Simulation summary

crystal & symmetry & system & theory & remark & result \\
\hline
SnSiGeO₆ & P1 & -4.5% biaxial strain parallel to (001), zero out-of-plane strain & r2SCAN+rVV10 & doubtful & directionally averaged hole effective mass (harmonic mean) 4.547 m0 \\
ordered Sn₀.₂₅Ge₀.₇₅ & P6̄m2 & under biaxial strain of +1% in the (0001) plane & r2SCAN & - & theoretical energy band gap 0.00 eV \\